Calculated properties

When Al2 As2 Bi1 Ga1 (I-4m2, #119) is calculated with DFT (PBEsol), the E_form is -0.16 eV atom⁻¹.
We ran hybrid DFT (HSE06) on B1 P1 Pt4 (P4/mmm, #123) (remark: doubtful: it includes the strain energy of another functional's geometry) and found that its E_form is -0.34 eV atom⁻¹.
We ran DFT (PBEsol) on Si3Ge (Fm-3m) and found that its E_form is 0.41 eV atom⁻¹.
We ran MACE-MPA-0 (machine-learned potential) on Au1 I4 In1 (I-4, #82) and found that its E_form is -0.51 eV atom⁻¹.
We ran r2SCAN+SOC on Cu1 Pt2 Ti1 (I4/mmm, #139) and found that its E_form is -0.81 eV atom⁻¹.
We ran rMS-RPBEl on B2 Fe2 Ga1 (Cmmm, #65) and found that its E_form is -0.24 eV atom⁻¹.
We ran hybrid DFT (HSE06) on C4 Nb3 W1 (P-6m2, #187) (remark: doubtful: it includes the strain energy of another functional's geometry) and found that its E_form is -0.18 eV atom⁻¹.
When Mn2GaBi3 (P-4m2) is calculated with PET-OMat-S (machine-learned potential), the E_form is 0.24 eV atom⁻¹.
We ran DFT (PBEsol) on Br3 Ca1 P1 Zn2 (Pm, #6) and found that its E_form is -1.04 eV atom⁻¹.
When Cu2 Pt1 (Fm-3m, #225) is calculated with hybrid DFT (HSE06), the E_form is 0.28 eV atom⁻¹.
When O4 Pt1 Si1 (P2/m, #10) is calculated with hybrid DFT (HSE06) (remark: doubtful: it includes the strain energy of another functional's geometry), the E_form is -1.57 eV atom⁻¹.
We ran WC on Al1 Sc2 Si2 (Immm, #71) (remark: doubtful: it includes the strain energy of another functional's geometry) and found that its E_form is -0.75 eV atom⁻¹.
When YSbO2F2 (P-4m2) is calculated with hybrid DFT (HSE06) (remark: doubtful: it includes the strain energy of another functional's geometry), the E_form is -2.75 eV atom⁻¹.
When Hf3Ru2Ni (P4/mmm) is calculated with optB88-vdW (remark: doubtful: it includes the strain energy of another functional's geometry), the E_form is -0.67 eV atom⁻¹.
When C2 Mo3 N2 Zr1 (Pmmm, #47) is calculated with DFT (r2SCAN), the E_form is -0.42 eV atom⁻¹.
When Hf3 N4 Nb1 (P-6m2, #187) is calculated with DFT (PBEsol), the E_form is -1.69 eV atom⁻¹.